{"compound": "Fe13Ge3", "space_group": "Pm-3m", "method": "LDA", "near-Fermi-level density of states (DOS, window half-width ≈ 0.4 eV) [states/eV per atom]": 1.087, "near-EF spin polarization [%]": 10.27, "maximum local spin moment [Bohr magnetons]": 2.349}
{"compound": "Ag2Al2Ba", "space_group": "P4/nmm", "method": "SOGGA", "remark": "doubtful: it includes the strain energy of another functional's geometry", "ΔEf [eV atom⁻¹]": -0.2}
{"compound": "ordered Cd0.25Zn0.75O", "space_group": "Pmn2_1", "system": "Ag on the Cd site (Ag_Cd), substituted fraction x = 1/4", "method": "PBEsol", "remark": "doubtful: the moment doesn't fit the electron count, so bands are partly filled on this k-mesh", "total spin moment per cell [Bohr magnetons]": 0.863, "maximum local spin moment [Bohr magnetons]": 0.213}
{"compound": "ordered In0.6Al0.4P", "space_group": "C2/m", "system": "(010) surface, slab thickness = 3.7 Å", "method": "r2SCAN", "average nearest-neighbor distance ⟨dNN⟩ [Å]": 2.389, "distance between the top and bottom atomic planes of the slab [Å]": 2.427, "shortest interatomic contact [Å]": 2.299}
{"compound": "Ga2Ti5Zn", "space_group": "I4/mmm", "system": "(100) surface, slab thickness = 4.0 Å", "method": "r2SCAN", "average nearest-neighbor distance ⟨dNN⟩ [Å]": 2.669, "distance between the top and bottom atomic planes of the slab [Å]": 2.082, "shortest interatomic contact [Å]": 2.595}
{"compound": "Cd2Mg5Te8Zn", "space_group": "Amm2", "method": "LDA", "computed energy band gap [eV]": 1.4}
{"compound": "Ti2MnSe4S2", "space_group": "C2/m", "method": "r2SCAN", "remark": "doubtful: it includes the strain energy of another functional's geometry", "ΔEf [eV atom⁻¹]": -1.1}
{"compound": "Co3Fe2", "space_group": "P3m1", "system": "Al on the Fe site (Al_Fe) (site 1 of 4), doped with 6.25% aluminum", "method": "r2SCAN", "remark": "doubtful: differences from other cells or methods may come from unequal k-meshes, smearings or other settings", "total spin moment per cell [Bohr magnetons]": 83.33}
{"compound": "Ru3V", "space_group": "Pm-3m", "method": "PBEsol", "stiffness matrix element C44 [GPa]": 200.4, "ν_VRH": 0.287, "longitudinal sound velocity vl (polycrystalline) [km s⁻¹]": 6.780, "transverse wave speed cT in a polycrystalline solid [km s⁻¹]": 3.707, "ΘD (elastic) [K]": 519.9}
{"compound": "AuO2Rh", "space_group": "P6_3/mmc", "system": "(10-10) surface, slab thickness = 5.3 Å", "method": "r2SCAN+D3(BJ)", "E_vac − E_VBM [eV]": 5.1}
{"compound": "Al2CuRu3", "space_group": "P-3m1", "system": "(11-20) surface, slab thickness = 8.4 Å", "method": "WC", "near-Fermi-level density of states (DOS, window half-width ≈ 0.2 eV) [states/eV per atom]": 1.087}
{"compound": "MoPd8", "space_group": "I4/mmm", "method": "TM", "near-Fermi-level density of states (DOS, window half-width ≈ 0.2 eV) [states/eV per atom]": 0.895}